First-principles data

With r2SCAN, we obtain for intermetallic Pt$_3$In$_2$ (space group P6$_3$/mmc) a shear elastic modulus of 64 GPa and a Young's modulus E of 166 GPa.
Calculations on a film of copper(110) on cubic carbon(110), lattice match 4 with r²SCAN+rVV10 yield a shortest distance across the interface of 2.07 Å.
Calculations on lithium oxide (111) on a tin selenide (100) [Pnma] substrate with r²SCAN+rVV10 with HSE06 band edges yield a VBO (film − the substrate) of -0.440 eV and a CBO (film − the substrate) of 5.24 eV.
With r²SCAN+rVV10, we obtain for a film of copper(111) on yttrium oxyfluoride (0001) a shortest distance across the interface of 2.39 Å and an interfacial dipole energy of 0.846 eV.
Calculations on ZrReSi (zirconium rhenium silicide) (space group P$\bar{6}$2m) with r2SCAN yield a total magnetic moment per atom of 0.00 Bohr magnetons per atom.
With r²SCAN+rVV10, we obtain for a film of potassium fluoride (100) on RbLuSe$_2$(10$\bar{1}$4) an ideal work of separation of 0.422 J/m^2, a shortest distance across the interface of 2.13 Å and an interfacial dipole energy of -1.70 eV.
With r²SCAN+rVV10, we obtain for Fm-3m MgO(100) on Pnma SrHfO3(010) an ideal work of separation of 2.01 J/m^2, a shortest distance across the interface of 2.11 Å and an interfacial dipole energy of -0.440 eV.
Calculations on a film of HoTl(110) on calcium fluoride (111), lattice match 4 with r²SCAN+rVV10 (remark: this method failed a lab check: work of separation) yield an ideal work of separation of 0.756 J/m^2.
With r²SCAN+rVV10, we obtain for a film of aluminum(111) on aluminum antimonide (111)B, lattice match 3 a shortest distance across the interface of 2.63 Å and an interfacial dipole energy of -0.397 eV.
Calculations on a film of indium(101) on cesium lead chloride (110), lattice match 3 with r²SCAN+rVV10 (remark: this method failed a lab check: work of separation) yield an ideal work of separation of 0.298 J/m^2.
Calculations on lead sulfide (100) on a tin selenide (010) [Cmcm] substrate with r²SCAN+rVV10 with HSE06 band edges yield a VBO (film − the substrate) of -0.159 eV and a CBO (film − the substrate) of -0.206 eV.
With r²SCAN+rVV10, we obtain for titanium(0001) deposited on lanthanum scandate (001) an interlayer distance at the interface of 1.25 Å.
With r²SCAN+rVV10 with HSE06 band edges, we obtain for I4/mmm In(101) on P63/mmc K3Sb(0001) (remark: this method failed a lab check: a barrier's change between two metals on one substrate) a Schottky barrier height for electrons of -0.112 eV and a Schottky barrier height for holes of 0.980 eV.
Calculations on rubidium iodide (110) on an indium antimonide (110) substrate with r²SCAN+rVV10 with HSE06 band edges yield a VBO (film − the substrate) of -2.05 eV and a CBO (film − the substrate) of 2.34 eV.
With r²SCAN+rVV10, we obtain for P63/mmc NbSe2(0001) on Fm-3m NiSi2(111) an ideal work of separation of 0.829 J/m^2, a shortest distance across the interface of 2.41 Å and a contact potential difference Φ(film) − Φ(substrate) of 1.04 eV.
With HSE06+SOC, we obtain for the junction between In$_{0.5}$Al$_{0.1875}$Ga$_{0.3125}$As and In$_{0.25}$Al$_{0.75}$As (substrate: InP(001)) a CBO (second layer − the first layer) of 0.612 eV, a VBO (first layer − the second layer) of 0.211 eV, a calculated band gap E$_g$ of the first layer of 0.931 eV and a calculated band gap E$_g$ of the second layer of 1.75 eV.
With r²SCAN+rVV10 with HSE06's edges, we obtain for intermetallic Ca$_4$Pd$_3$Pt (space group P4/mmm) (partner: GaN(10-10), face: (0 0 1)) a Φ$_{Bn}$ at the GaN(10$\bar{1}$0) interface (r2SCAN+rVV10, HSE06 band edges) of 1.65 eV and a p-type Schottky barrier height on GaN(10$\bar{1}$0) (r2SCAN+rVV10 with HSE06 band edges) of 1.59 eV.
With r²SCAN+rVV10, we obtain for a film of lithium iodide (100) on CaAgP(10$\bar{1}$0) an ideal work of separation of 0.704 J/m^2, a shortest distance across the interface of 2.33 Å and an interfacial dipole energy of 0.225 eV.
Calculations on strontium fluoride (111) on a tetragonal hafnium oxide (101) substrate with r²SCAN+rVV10 with HSE06 band edges yield a VBO (film − the substrate) of -2.36 eV and a CBO (film − the substrate) of 0.405 eV.
With r²SCAN+rVV10, we obtain for δ′-NNb (space group P6$_3$/mmc) (partner: Zn(0001)) a r2SCAN+rVV10 work of adhesion W$_{ad}$ with Zn(0001) of 2.35 J/m^2, a r2SCAN+rVV10 wetting ratio with Zn(0001) of 1.98 and a r2SCAN+rVV10 interfacial energy with Zn(0001) of 1.06 J/m^2.
With r²SCAN+rVV10 with HSE06 band edges, we obtain for Fm-3m Al(111) on R-3m BaTiF6(11-20) (remark: this method failed a lab check: a barrier's change between two metals on one substrate) a Schottky barrier height for electrons of 0.535 eV and a Schottky barrier height for holes of 6.10 eV.
Calculations on potassium magnesium fluoride (100) on a germanium(110) substrate, lattice match 3 with r²SCAN+rVV10 with HSE06 band edges yield a VBO (film − the substrate) of -4.91 eV and a CBO (film − the substrate) of 4.22 eV.
With r2SCAN, we obtain for intermetallic ZrIn$_2$ (space group I4$_1$/amd) a D$_{calc}$ of 8.02 g/cm³, an E$_{compound}$ − E$_{competing}$ phases of -13 meV per atom, an energy of cohesion of 3.90 eV/atom and a N(E$_F$) of 0.32 per eV per atom.
Calculations on hexagonal Ga2Ir3Pr (space group P6/mmm) with r2SCAN yield a D$_{calc}$ of 13.55 g/cm³, an E$_{compound}$ − E$_{competing}$ phases of -42 meV per atom and a N(E$_F$) of 0.53 per eV per atom.
Calculations on a film of lithium fluoride (100) on Bi$_2$GeO$_5$(100), lattice match 2 with r²SCAN+rVV10 yield an ideal work of separation of 0.502 J/m^2, a shortest distance across the interface of 2.02 Å and an interfacial dipole energy of -0.715 eV.
With r²SCAN+rVV10, we obtain for Fm-3m NaCl(100) on P21/m Bi2In4S9(101), fit 2 an ideal work of separation of 0.216 J/m^2, a shortest distance across the interface of 2.95 Å and an interfacial dipole energy of 0.000623 eV.
With r²SCAN+rVV10, we obtain for a film of SrNbO$_3$(010) on silver(100) an ideal work of separation of 1.35 J/m^2, a shortest distance across the interface of 2.52 Å and a contact potential difference Φ(film) − Φ(substrate) of -2.27 eV.
Calculations on B$_2$CaF$_8$ (space group P4/nnc) with r2SCAN yield an E$_{form}$ of -3.45 eV/atom.
With r²SCAN+rVV10 with HSE06 band edges, we obtain for sodium chloride (100) covered by dirhodium phosphide (100), lattice match 2 (remark: this method failed a lab check: a barrier's change between two metals on one substrate) a Schottky barrier height for electrons of 1.69 eV and a Schottky barrier height for holes of 5.00 eV.
With r²SCAN+rVV10 with HSE06 band edges, we obtain for calcium iodide (0001) on a barium fluoride (111) substrate a VBO (film − the substrate) of 2.20 eV and a CBO (film − the substrate) of -2.36 eV.
Calculations on Ba$_9$SnO$_{10}$ (barium tin oxide) (space group P2$_1$) with PBEsol yield a D$_{calc}$ of 6.14 g/cm³ and an E$_{compound}$ − E$_{competing}$ phases of 24 meV per atom.
With r²SCAN+rVV10, we obtain for P4/mmm TiAl(101) on P63/mmc Hf(0001) an ideal work of separation of 3.82 J/m^2, a shortest distance across the interface of 2.75 Å and a contact potential difference Φ(film) − Φ(substrate) of -0.197 eV.